B3LYP-D4/C-PCM with no outer waters gives the aqueous [TiF5(OH)]²⁻ ion (octahedrally coordinated, singlet spin state) a length of the shortest Ti–F bond of 1.882 Å, a longest Ti–F bond of 1.916 Å and a Ti–O distance to the hydroxido ligand of 1.917 Å.